Computed values

As measured, LiOH (P4/nmm) has a density of 1.45 g/cm³ (298 K) and a cohesive energy of 1111.1 kJ/mol (298 K). At the r²SCAN level, LiOH (anhydrous lithium hydroxide) [P2₁3, no. 198] shows a ρ of 1.73 g cm⁻³, an energy above the convex hull of competing phases of 56 meV/atom and an atomization energy per atom of 3.84 eV atom⁻¹.
In the lab, NbRhSn (F-43m) shows a density of 9.06 g/cm³ (AgAsMg type, powder, X-ray density). According to r²SCAN+rVV10, NbRhSn half-Heusler has a ρ of 8.99 g cm⁻³, an energy above the convex hull of competing phases of -148 meV/atom and an atomization energy per atom of 5.94 eV atom⁻¹.
According to r²SCAN, BaNiGa₂ [Cmcm, no. 63] has a ρ of 6.35 g cm⁻³, an energy above the convex hull of competing phases of 17 meV/atom, an atomization energy per atom of 3.56 eV atom⁻¹ and a DOS at EF of 0.56 per eV per atom.
According to r²SCAN, Li₂MgSi [F4̄3m, no. 216] (spin-unpolarized) has a ρ of 1.72 g cm⁻³ and an atomization energy per atom of 2.65 eV atom⁻¹.
At the r²SCAN level, BaLaAl4 [P-3m1] shows a ρ of 4.40 g cm⁻³, an energy above the convex hull of competing phases of 68 meV/atom, an atomization energy per atom of 3.74 eV atom⁻¹ and a DOS at EF of 0.58 per eV per atom.
At the r²SCAN level, Pt2InSb [Pmmn] shows a ρ of 12.73 g cm⁻³, an energy above the convex hull of competing phases of 10 meV/atom, an atomization energy per atom of 4.64 eV atom⁻¹ and a DOS at EF of 0.40 per eV per atom.
Measurements on Ca3InP3 (Pnma) find a density of 3.25 g/cm³ (orthorhombic, X-ray density). According to r²SCAN, Ca₃InP₃ [Pnma, no. 62] has a ρ of 3.22 g cm⁻³, an energy above the convex hull of competing phases of -15 meV/atom and an atomization energy per atom of 3.85 eV atom⁻¹.
According to r²SCAN, orthorhombic indium(III) molybdate has a ρ of 3.74 g cm⁻³, an energy above the convex hull of competing phases of -38 meV/atom and an atomization energy per atom of 5.32 eV atom⁻¹.
Experimentally, LaOF (CaF2 type, Fm-3m) has a density of 6 g/cm³ (X-ray density from lattice constants, X-ray diffraction). According to r²SCAN, rhombohedral lanthanum oxide fluoride [R3̄m, no. 166] has a ρ of 6.05 g cm⁻³, an energy above the convex hull of competing phases of -58 meV/atom and an atomization energy per atom of 6.70 eV atom⁻¹.
At the r²SCAN level, LaPtInGe [Immm, no. 71] shows a ρ of 9.43 g cm⁻³, an atomization energy per atom of 4.87 eV atom⁻¹ and a DOS at EF of 0.412 per eV per atom.
At the r²SCAN level, Mg₂Hf₃Pd₂ [I4/mmm, no. 139] shows a ρ of 9.94 g cm⁻³, an energy above the convex hull of competing phases of 25 meV/atom, an atomization energy per atom of 4.82 eV atom⁻¹ and a DOS at EF of 0.73 per eV per atom.
At the GGA-PBE level, BaScGe [I4/mmm] shows a ρ of 4.59 g cm⁻³, an energy above the convex hull of competing phases of 88 meV/atom, an atomization energy per atom of 3.81 eV atom⁻¹ and a DOS at EF of 0.41 per eV per atom.